Calculated properties

Formula; Symmetry; System; Theory; Remark; Result
Al3AsTe3; Cm; -; r2SCAN+rVV10 and r2SCAN; -; "dominant Raman mode frequency 126 cm⁻¹; percentage of the total Raman spectral area in the strongest line 37; differential Raman cross section per unit volume of the strongest line 3500 ×10⁻⁹ per cm per sr; Raman scattering efficiency integrated over the whole spectrum 9300 ×10⁻⁹ per cm per sr; ⟨ε∞⟩ 7.77"
Fr2PdCl6; Fm-3m; -; r²SCAN; -; "temperature coefficient of the valence band edge at room temperature (fixed lattice) 0.71 meV/K; VBM ZPR (fixed lattice) 93 meV; VBM renormalization at room temperature without thermal expansion 265 meV"
CdPd3O4; Pm-3n; p-type carriers; r2SCAN with spin–orbit coupling; The undoped crystal's own electrons and holes change the coefficient by 10 μV/K or more up to 10²⁰ per cm³ at 300 K, up to 10²¹ at 600 K and up to 10²¹ at 900 K, and the second set's often at heavier doping and lower temperature too. Those values, of which some even have their sign reversed, hang on the overlap, and on giving electrons and holes the same relaxation time. r2SCAN can close a real gap; "900 K Seebeck coefficient when doped to 1e+18 carriers per cubic centimeter 25 uV/K; 900 K Seebeck coefficient when doped to 1e+19 carriers per cubic centimeter 25 uV/K; 900 K Seebeck coefficient when doped to 1e+20 carriers per cubic centimeter 32 uV/K; 900 K Seebeck coefficient when doped to 1e+21 carriers per cubic centimeter 81 uV/K"
struvite-type RbMgAsO4·6H2O; -; -; r2SCAN and r2SCAN+rVV10; has imaginary modes; "high-frequency dielectric constant 2.33; optical index n 1.53; linear birefringence 0.001; normal-incidence reflectivity from ε∞ 0.043; electronic polarisability 17.7 Å³ per formula unit; highest infrared-active longitudinal optical mode frequency 3559 cm⁻¹"